First-principles data

Calculations on YbTaO4 [P2/c] with DFT-HSE06 yield a calculated minimum vertical gap between the valence and conduction bands of 4.61 eV.